| crystal | space group | theory | remark | result | experiment |
|---|---|---|---|---|---|
| calcium peroxide | Immm | DFT-PBEsol | - | wavenumber of the lowest-lying optical phonon at the Brillouin zone centre (negative if imaginary) 222.7 cm^-1; ⟨ε∞⟩ 3.304; n_avg (long-wavelength limit, mean over directions) 1.818 | CaO2 (tetragonal, I4/mmm): refractive index = 1.895 (at 589 nm) |
| KYTe₂ | R3m | DFT-r2SCAN | - | wavenumber of the lowest-lying optical phonon at the Brillouin zone centre (negative if imaginary) 85.42 cm^-1; lattice thermal conductivity (κxx + κyy + κzz)/3 at 300 K 2.917 W/(m K); κ_lat ⊥ c at 300 K 3.610 W/(m K); phonon thermal conductivity along the c-axis at 300 K 1.533 W/(m K); directionally averaged lattice thermal conductivity at 300 K without isotope scattering 2.965 W/(m K) | - |
| Ag₄Al | Immm | DFT-HSE06 | without LO-TO splitting | top zone-centre optical mode 197 cm^-1 | - |
| SrInAs | P3m1 | MVS | - | conduction-band effective mass 0.39 m_e | - |